Simulation summary

- RuPt2 (space group Cmcm): PBEsol volume per atom 14.5 Å³ per atom
- LaAgZnAs2 (space group P3m1): r²SCAN volume per atom 22.8 Å³ per atom